DFT results

AlIn<sub>5</sub>As<sub>3</sub>PSb<sub>2</sub> in Pm was studied in DFT-PBEsol, where its energy of mixing from In5AlP4Sb2 and In5AlAs4Sb2 in the Pm structure equals 1.024 meV/atom.